Computed values

Hf₅Rh₂B₁₂(0001) (R-3m) | RPBE | adsorption energy of atomic oxygen at the GGA-RPBE level: 1.19 eV